Simulation summary

r2SCAN+rVV10 gives Sn2Sb2Te5 (P-3m1, #164) a hole eff. mass (ab plane) of 0.088 m_0 and a m*h,∥c of 0.28 m_0.

r2SCAN gives Mg4Al3 (P6_3/m, #176) an imaginary part of the interband dielectric function at 3 eV of 4.9 and an imaginary part of the interband dielectric function at 5 eV of 1.0.

r2SCAN gives Mn2VSe4 (C2/m, #12) a worst-axis resistivity scaling figure of merit ρ0 × λ of 46.5 ×10⁻¹⁶ Ω m² and a current spin polarization of 100 %.

r2SCAN predicts that Pd14CuSb (Amm2, #38) has a net magnetization of 0.11 T and a DOS spin polarization at EF of -42 %.